DFT results

Y2AsPO8 [I-42d] by PBEsol → ρ_calc 2.176 g/cm3, mean nearest-neighbour distance 1.701 Å, unit-cell parameter a 8.565 Å, unit-cell parameter c 17.14 Å, mean distance between the yttrium site and the 4 closest atoms 2.091 Å